DFT results

DFT (r2SCAN) gives the substitutional-interstitial W-B pair (W on the Cu site) in copper (space group Fm-3m) (supercell of 108 sites, pair distance 2.28 Å, 3 shared host neighbours, B with 6 neighbouring Cu) a change in total relaxation volume on association of the two defects of -0.4 Å³, a maximum host-atom displacement of 0.42 angstrom, a partial charge on tungsten from Bader analysis of 0.70 e, a minimum W-Cu distance of 2.60 angstrom, an offset Δr(W) from the lattice site of 0.27 angstrom and a partial charge on boron from Bader analysis of -0.36 e.